Simulation summary

When α-GeTe (R3m) (temperature: 600, bands: hse06, carriers: electrons, doping: 19) is calculated with r2SCAN's bands fitted to HSE06's (with spin-orbit coupling), the HSE06+SOC band gap of the bands used is 0.63 eV.

When rhombohedral BiSiTe3 (R-3) (temperature: 900, bands: hse06, carriers: holes, doping: 19) is calculated with r2SCAN's bands fitted to HSE06's (with spin-orbit coupling), the HSE06+SOC band gap of the bands used is 0.39 eV.

When orthorhombic InSe (Pnnm) (temperature: 600, bands: hse06, carriers: electrons, doping: 19) is calculated with r2SCAN's bands fitted to HSE06's (with spin-orbit coupling), the HSE06+SOC band gap of the bands used is 1.17 eV.

We ran r2SCAN's bands fitted to HSE06's (with spin-orbit coupling) on monoclinic ordered Cd0.5Zn0.5Sb (P21/c) and found that its HSE06+SOC band gap of the bands used is 0.44 eV.

We ran r2SCAN's bands fitted to HSE06's (with spin-orbit coupling) on tetragonal CdCu2O4 (I41/a) (temperature: 900, bands: hse06, carriers: electrons, doping: 19) and found that its HSE06+SOC band gap of the bands used is 1.76 eV.

When monoclinic Se8S (P2/c) (temperature: 600, bands: hse06, carriers: holes, doping: 19) is calculated with r2SCAN's bands fitted to HSE06's (with spin-orbit coupling), the HSE06+SOC band gap of the bands used is 1.55 eV.

When ZnAs (P21/c) (temperature: 300, bands: hse06, carriers: electrons, doping: 19) is calculated with r2SCAN's bands fitted to HSE06's (with spin-orbit coupling), the HSE06+SOC band gap of the bands used is 0.86 eV.

When monoclinic Sn4PbZnNa2 (Cc) is calculated with r2SCAN's bands fitted to HSE06's (with spin-orbit coupling), the HSE06+SOC band gap of the bands used is 0.32 eV.

We ran r2SCAN's bands fitted to HSE06's (with spin-orbit coupling) on tetragonal GaAsSe4 (I-4) (temperature: 900, bands: hse06, carriers: electrons, doping: 19) and found that its HSE06+SOC band gap of the bands used is 1.41 eV.

We ran r2SCAN's bands fitted to HSE06's (with spin-orbit coupling) on monoclinic Al2InSb3 (Cc) and found that its HSE06+SOC band gap of the bands used is 1.39 eV.

When Ag2CuTaTe4 (P-42m) (temperature: 600, bands: hse06, carriers: holes, doping: 19) is calculated with r2SCAN's bands fitted to HSE06's (with spin-orbit coupling), the HSE06+SOC band gap of the bands used is 1.70 eV.

When orthorhombic Sn3SeS2 (Pnma) (temperature: 900, bands: hse06, carriers: electrons, doping: 19) is calculated with r2SCAN's bands fitted to HSE06's (with spin-orbit coupling), the HSE06+SOC band gap of the bands used is 1.00 eV.

When SnGeSeS (Pmc21) (temperature: 900, bands: hse06, carriers: holes, doping: 19) is calculated with r2SCAN's bands fitted to HSE06's (with spin-orbit coupling), the HSE06+SOC band gap of the bands used is 1.30 eV.

We ran r2SCAN's bands fitted to HSE06's (with spin-orbit coupling) on tetragonal Pb4SrSe5 (P4/mmm) and found that its HSE06+SOC band gap of the bands used is 0.29 eV.

We ran r2SCAN's bands fitted to HSE06's (with spin-orbit coupling) on rhombohedral ordered Au3Sn3.5Si1.5P6 (R3) (temperature: 600, bands: hse06, carriers: holes, doping: 19) and found that its HSE06+SOC band gap of the bands used is 0.53 eV.

We ran r2SCAN's bands fitted to HSE06's (with spin-orbit coupling) on monoclinic Hf2KSbS6 (C2/m) (temperature: 600, bands: hse06, carriers: electrons, doping: 21) and found that its HSE06+SOC band gap of the bands used is 2.36 eV.

When sulvanite-type Cu3VTe4 (P-43m) (temperature: 600, bands: hse06, carriers: electrons, doping: 19) is calculated with r2SCAN's bands fitted to HSE06's (with spin-orbit coupling), the HSE06+SOC band gap of the bands used is 1.05 eV.

We ran r2SCAN's bands fitted to HSE06's (with spin-orbit coupling) on rhombohedral Zr6CrI12 (R-3) (temperature: 900, bands: hse06, carriers: holes, doping: 19) and found that its HSE06+SOC band gap of the bands used is 1.62 eV.

We ran r2SCAN's bands fitted to HSE06's (with spin-orbit coupling) on ZnWN2 (P63/mmc) and found that its HSE06+SOC band gap of the bands used is 0.95 eV.

When monoclinic As2Te2Se (P21/c) (temperature: 600, bands: hse06, carriers: electrons, doping: 19) is calculated with r2SCAN's bands fitted to HSE06's (with spin-orbit coupling), the HSE06+SOC band gap of the bands used is 0.97 eV.

We ran r2SCAN's bands fitted to HSE06's (with spin-orbit coupling) on β-SbBr3 and found that its HSE06+SOC band gap of the bands used is 3.72 eV.

When rhombohedral ordered Co2Sn1.5Ge1.5Te3 (R-3) (temperature: 300, bands: hse06, carriers: electrons, doping: 19) is calculated with r2SCAN's bands fitted to HSE06's (with spin-orbit coupling), the HSE06+SOC band gap of the bands used is 1.04 eV.

When monoclinic SnYNaTe3 (C2/m) (temperature: 600, bands: hse06, carriers: holes, doping: 19) is calculated with r2SCAN's bands fitted to HSE06's (with spin-orbit coupling), the HSE06+SOC band gap of the bands used is 0.69 eV.

When MoSBr (F-43m) (temperature: 900, bands: hse06, carriers: electrons, doping: 19) is calculated with r2SCAN's bands fitted to HSE06's (with spin-orbit coupling), the HSE06+SOC band gap of the bands used is 1.72 eV.